DFT results

compound	case	theory	remark	highest harmonic wavenumber of H [cm-1]	Bader charge of H [e]
a-InGaZnO4:H_i	charge -1, with H bonded to Zn at 1.71 Å, In at 1.86 Å, and 2.43 Å from the nearest O	r2SCAN	a learned potential made the glass; this method's wavenumbers just missed their lab check	1660	-0.44